Computed values

According to DD-PBE0 on HSE06 geometries, the $\mathrm{Ge_{Si}}$-$\mathrm{B_{Si}}$ complex in beta-silicon nitride (charge 0, spin 1/2, about Cs symmetry, nucleus: Ge with 4 N at 1.81 to 1.89 Å, part of the defect, 1.89 Å from the atom with the most spin) has a ⁷³Ge NQCC (eQV_zz/h) of 17.1 MHz and a net unpaired spin inside the atomic Voronoi polyhedron of -0.005 electrons. According to r2SCAN, the $\mathrm{Sn_{Si}}$-$\mathrm{As_{Si}}$ complex in alpha-quartz silica (P3$_{2}$21, No. 154) (in its lowest form at each charge) (remark: not checked against measurements) has an algebraically smallest eigenvalue of P$_{ij}$, the elastic dipole tensor, in the +1 charge state with E$_{F}$ at the valence-band edge (positive if the crystal expands) of -2.6 eV, an intermediate principal double-force moment of the defect (elastic dipole, positive = expansive), charge +1, Fermi level at the top of the valence band of 3.1 eV and a largest elastic dipole eigenvalue at charge +1, Fermi energy at the valence-band maximum (positive if the lattice expands) of 5.2 eV. According to RPBE ΔSCF on r2SCAN+rVV10 geometries, a C atom (in C8H21N2Si; bonded to 3 H and C; one of 3 alike) of reacted SiH2(NEt2)2 (split into C8H21N2Si (on W) and H (on W)) on clean W(110) (coverage 0.67 per nm²) (remark: its lab check passed, but had no case like this; other products may be lower; the hole is probably overscreened in this small cell; a charge-transfer final state, so the main line may lie higher) has a C 1s binding energy (referenced to the Fermi level, calibrated to one measured line) of 285.60 eV. At the harmonic transition-state theory on RPBE//rev-vdW-DF2 level, the reaction H2O2* → 2 OH* on Mo(110) precovered with 1.7 PhEt per nm² (1.75 nm² cell, PhEt: ethylbenzene) (remark: the search may have missed a lower arrangement of the layer; no saddle, as the path falls straight to the products; may be too fast, as any rise to the separated fragments isn't counted; a reactant or product has no intact minimum) shows a common logarithm of the rate constant of the back reaction in s⁻¹ per site, at 300 °C and unit coverages of -27.4. According to PBE0-D3(BJ)//ωB97X-D3(BJ), the gas-phase dissociation Ru(CO)(tBu-dad) → Ru(tBu-dad) + CO (tBu-dad: 1,4-di-tert-butyl-1,4-diazabutadiene) (remark: not checked against measurements; a ground state's spin is unsure) has a BDE at 0 K of 2.48 eV. According to RPBE//rev-vdW-DF2, Al(CH3)2Cl adsorbed on Al-terminated γ-TiAl(110) precovered with 4.4 N(CH3)2 per nm² (1.37 nm² cell) (remark: the same calculation in rev-vdW-DF2 missed its lab check on clean surfaces; it binds differently on the clean surface) has an E$_{ads}$ − E$_{ads}$(clean surface), positive if weaker of 0.64 eV. According to RPBE//r2SCAN+rVV10, the reaction 1/2 F2(g) → F(surface) on Pd(111) surface carrying 22.9 adsorbed fluorine atoms per nm², with no termination before adsorption (0.79 nm² cell) (remark: r2SCAN+rVV10 missed its lab check; a rebuilt layer, which a real surface needn't reach; r2SCAN+rVV10's magnetism here may be an artefact) has an integral reaction energy at this coverage, averaged from zero coverage of -1.57 eV and an average reaction energy from 15.3 per nm² to this coverage of -1.33 eV. According to HSE06, $\mathrm{Hg_{C}}$ in carbon (Fd$\bar{3}$m, No. 227) (charge 0, spin 1, about C2v symmetry, nucleus: C with 3 C at 1.49 to 1.50 Å and 1 Hg at 1.96 Å, with the most spin, mean of 2 alike) has an A$_{iso}$(¹³C) of 31.2 MHz, a ¹³C anisotropic hyperfine parameter b (A∥ = a + 2b) of 26.2 MHz, a net unpaired spin inside the atomic Voronoi polyhedron of 0.426 electrons, a net s-electron spin within the atom's projector augmented-wave sphere of 0.018 electrons and a p-projected spin magnetization within the atom's PAW sphere of 0.286 electrons. According to HSE06 ΔSCF on r2SCAN+rVV10 geometries, a Se atom (bonded to 2 H, and to Hf of the surface) of intact adsorbed H2Se on hydroxylated ($\bar{1}$11) surface of monoclinic HfO$_{2}$ with 2.3 terminal and 2.3 bridging OH groups per nm² (coverage 0.76 per nm²) (remark: not checked against measurements; at best metastable, as a reacted form is lower) has a shift in Se 3d5/2 core ionisation energy relative to selenium attached to 2 H in H$_{2}$Se gas of -0.85 eV. At the rev-vdW-DF2 level, subsurface interstitial F under the Cu(100) surface (the most weakly bound atom of an adsorbed layer of 10.2 F atoms/nm² (6 per cell), with the others left on the surface, most stable site 2.15 to 4.3 Å deep) (remark: a host atom moved far off its site; metastable, as a structure with a displaced host atom lies lower) shows a frozen-host frequency of the lowest-lying of the three vibrational modes of the fluorine atom of 95 1/cm, a median of the three fluorine vibration frequencies in the rigid-lattice approximation of 165 1/cm and a F local vibrational mode (LVM) frequency, highest of three, host frozen of 358 1/cm. According to LDA + Landauer transport, Mn substituting for Al at the Σ7 (321)[-111] symmetric tilt grain boundary in CsCl-type NiAl (3.26 solute atoms per nm²) (remark: the same calculation in r2SCAN missed its lab check on pure metals' clean boundaries; the functionals differ widely on the added resistance; what a magnetic solute adds depends strongly on the functional; may not be converged) has a solute-induced increase in specific grain boundary resistance of 0.085 fΩ m², a specific resistance of 0.778 fΩ m², a mean electron reflectivity of 45.0 % and a G/A (Landauer) of 0.5778 ×10¹⁵ S/m². At the optB88-vdW on rev-vdW-DF2 geometries level, an ordered monolayer of the phosphonic acid C4H11O3P (R-PO(OH)2 → RPO3H* + H*, R = butyl, H* on a surface anion) on bare (001) surface of the monoclinic polymorph of ZrO$_{2}$ (2.48 molecules per nm², 2 per cell) (remark: this kind of calculation missed its lab check; such changes were mostly too negative; the surface may rebuild to a lower form; protons moved, so the layer isn't quite the equation's product; includes a rearrangement of the surface) shows a work function shift relative to the uncoated surface, from the vacuum potential step in the absence of band bending of -1.74 eV.